Calculated properties

Task: estimate the r²SCAN+rVV10 result for Si(nPr)Cl3 adsorbed on amorphous SiO2 with 2.1 OSiMe3 and 2.1 OH per nm² (coverage 0.69 per nm², intact) (remark: distant slab atoms move, so it may depend on the cell's size; one small patch, and a learned potential made the glass; the surface is metastable, as it has a lower form).
Answer: shortest nonbonded distance from adsorbate Cl to surface Si 3.65 Å

Task: estimate the r²SCAN+rVV10 result for SiH3Cl adsorbed on bare CoSi2(111), ending in a Si-Co-Si trilayer (coverage 0.91 per nm², intact) (remark: at best metastable, as a reacted form is lower in r2SCAN+rVV10).
Answer: shortest nonbonded distance from adsorbate Cl to surface Si 3.74 Å, largest change in Si-Cl bond length on adsorption 0.006 Å and largest change in Si-H bond length on adsorption 0.002 Å